Mo0.75Pt0.25S2 [R3m], random alloy; r²SCAN+rVV10 (remark: The cell didn't keep the structure that is given, since its atoms lie 0.32 Å (rms) from their sites, so its values are those of a distorted form); mean sizes of spin moments in atomic spheres (Mo) 0.09 μB
TiAlGa (Ga fraction 0.5) [No. 123], random-alloy phase; r2SCAN; mean sizes of spin moments in atomic spheres (Ti) 0.11 μB
Co21Ga1.5Ti0.5B6 [Fm-3m], random alloy; r2SCAN; mean sizes of spin moments in atomic spheres (Co) 1.36 μB; mean sizes of spin moments in atomic spheres (Ti) 0.38 μB; mean sizes of spin moments in atomic spheres (B) 0.09 μB
Mo₀.₅Nb₀.₅Se₂ [No. 194], random-alloy phase; r²SCAN+rVV10; mean sizes of spin moments in atomic spheres (Mo) 0.19 μB; mean sizes of spin moments in atomic spheres (Nb) 0.18 μB
Ti0.75Fe0.25B [Pnma], random alloy; r2SCAN; mean sizes of spin moments in atomic spheres (Ti) 0.07 μB; mean sizes of spin moments in atomic spheres (Fe) 2.24 μB
Ca₀.₆₂₅Y₀.₃₇₅VO₃ [No. 62], random-alloy phase; r²SCAN+U; mean sizes of spin moments in atomic spheres (V) 1.07 μB
Cr₀.₇₅Fe₂.₂₅C [No. 62], random-alloy phase; r2SCAN; mean sizes of spin moments in atomic spheres (Fe) 2.40 μB; mean sizes of spin moments in atomic spheres (Cr) 1.15 μB; mean sizes of spin moments in atomic spheres (C) 0.07 μB
Ca₀.₇₅Sr₀.₂₅V₄O₉ [No. 85], random-alloy phase; r²SCAN+U; mean sizes of spin moments in atomic spheres (V) 0.70 μB
VMo₀.₅P₀.₅O₅ [No. 85], random-alloy phase; r²SCAN+U+rVV10; mean sizes of spin moments in atomic spheres (V) 0.34 μB
V₃Ge₀.₂₅Al₀.₇₅ [No. 223], random-alloy phase; r2SCAN; mean sizes of spin moments in atomic spheres (V) 0.84 μB
Ni₂.₂₅Fe₀.₇₅P [No. 82], random-alloy phase; r2SCAN; mean sizes of spin moments in atomic spheres (Ni) 0.14 μB; mean sizes of spin moments in atomic spheres (Fe) 2.52 μB
ScRu0.5Mn1.5 [P63/mmc], random alloy; r2SCAN; mean sizes of spin moments in atomic spheres (Sc) 0.09 μB; mean sizes of spin moments in atomic spheres (Mn) 3.33 μB
Ni₀.₇₅Mn₀.₂₅O [No. 225], random-alloy phase; r²SCAN+U; mean sizes of spin moments in atomic spheres (Ni) 1.65 μB; mean sizes of spin moments in atomic spheres (Mn) 4.16 μB
MnCo₀.₂₅Ni₀.₇₅Si [No. 62], random-alloy phase; r2SCAN; mean sizes of spin moments in atomic spheres (Mn) 3.18 μB; mean sizes of spin moments in atomic spheres (Ni) 0.12 μB; mean sizes of spin moments in atomic spheres (Co) 0.67 μB; mean sizes of spin moments in atomic spheres (Si) 0.11 μB
LuV₀.₅Rh₀.₅O₃ [No. 62], random-alloy phase; r²SCAN+U; mean sizes of spin moments in atomic spheres (Rh) 0.05 μB; mean sizes of spin moments in atomic spheres (V) 1.48 μB
(Co₀.₇₅Pd₀.₂₅)₂MnAl [No. 225], random-alloy phase; r2SCAN; mean sizes of spin moments in atomic spheres (Co) 1.14 μB; mean sizes of spin moments in atomic spheres (Pd) 0.19 μB; mean sizes of spin moments in atomic spheres (Mn) 3.24 μB; mean sizes of spin moments in atomic spheres (Al) 0.09 μB